{"formula": "triclinic Zr3Lu4O12", "sg": "P-1", "case": "neutral Zr vacancy (site 1 of 2), calculated in a cell of 38 atoms", "xc": "GGA-PBEsol", "remark": "doubtful: two programs disagree under PBEsol", "net spin moment of the cell [μB]": 4, "largest spin moment on one atom [μB]": 0.578}
{"formula": "LaBiO3", "sg": "R-3", "case": "neutral Bi vacancy, 30-atom cell", "xc": "r²SCAN", "net spin moment of the cell [μB]": 1, "largest spin moment on one atom [μB]": 0.166}
{"formula": "orthorhombic ordered Sn0.25Ge0.375Si0.375", "sg": "Amm2", "case": "neutral H interstitial, calculated in a cell of 32 atoms", "xc": "LDA", "remark": "doubtful", "net spin moment of the cell [μB]": 0.105, "largest spin moment on one atom [μB]": 0.013}
{"formula": "monoclinic Zn5Cd2MgO8", "sg": "Pm", "case": "neutral Zn vacancy (site 3 of 5), calculated in a cell of 32 atoms", "xc": "r²SCAN", "net spin moment of the cell [μB]": 2, "largest spin moment on one atom [μB]": 0.512}
{"formula": "MgHg2ZnTe4", "sg": "R3m", "case": "Bi substituting for Te (next to 3 Hg and 1 Zn), 1 in 16", "xc": "rMS-RPBEl", "remark": "doubtful: the moment doesn't fit the electron count, so bands are partly filled on this k-mesh", "net spin moment of the cell [μB]": 0.556, "largest spin moment on one atom [μB]": 0.097}
{"formula": "Mo3W2S9Se", "case": "substitutional N on the S site (site 8 of 9) in a sheet, 5.56% N-doped", "xc": "r2SCAN+D3(BJ)-ATM", "remark": "doubtful", "net spin moment of the cell [μB]": 0.333, "largest spin moment on one atom [μB]": 0.075}
{"formula": "tetragonal NpOS", "sg": "P4/nmm", "case": "neutral Np vacancy, calculated in a cell of 24 atoms", "xc": "r²SCAN", "net spin moment of the cell [μB]": 17.1, "largest spin moment on one atom [μB]": 2.906}
{"formula": "Zn2SiO4", "sg": "I-42d", "case": "H substituting for O, 1 in 16", "xc": "LDA", "net spin moment of the cell [μB]": 0.963, "largest spin moment on one atom [μB]": 0.149}
{"formula": "galena (PbS)", "sg": "Fm-3m", "case": "Ir substituting for Pb, 6.25% Ir", "xc": "r²SCAN", "remark": "doubtful", "net spin moment of the cell [μB]": 1, "largest spin moment on one atom [μB]": 0.267}
{"formula": "rhombohedral YNa2KCl6", "sg": "R3", "case": "substitutional O on the Cl site (site 1 of 2), 1 of 18 replaced", "xc": "GGA-PBEsol", "net spin moment of the cell [μB]": 1, "largest spin moment on one atom [μB]": 0.816}
{"formula": "trigonal Nb6Mg3O11", "sg": "P-3m1", "case": "substitutional Rh on the Mg site (4-fold site), 1 of 6 replaced", "xc": "r²SCAN", "net spin moment of the cell [μB]": 3}
{"formula": "γ-Ni2SiO4", "case": "substitutional P on the Si site, 1 of 8 replaced", "xc": "r²SCAN", "net spin moment of the cell [μB]": 31, "largest spin moment on one atom [μB]": 1.677}
{"formula": "orthorhombic CrBiO3", "case": "substitutional Sb on the Bi site, 1 of 8 replaced", "xc": "SOGGA", "remark": "not the ground state", "net spin moment of the cell [μB]": 24, "largest spin moment on one atom [μB]": 2.766}
{"formula": "GaAl5As4Sb2", "sg": "P3m1", "case": "neutral Sb vacancy (site 1 of 2), 48-atom cell", "xc": "r2SCAN+rVV10", "remark": "doubtful", "net spin moment of the cell [μB]": 1, "largest spin moment on one atom [μB]": 0.146}
{"formula": "monoclinic KGeH3", "sg": "P21/m", "case": "substitutional In on the Ge site, 1 of 6 replaced", "xc": "GGA-PBEsol", "net spin moment of the cell [μB]": 1, "largest spin moment on one atom [μB]": 0.038}
{"formula": "orthorhombic TaLaO4", "case": "substitutional Te on the Ta site, 25% Te-doped", "xc": "r²SCAN", "net spin moment of the cell [μB]": 1, "largest spin moment on one atom [μB]": 0.182}